AgSnBi (space group I4mm) / BEEF-vdW / average volume per atom: 26.8 Å³ per atom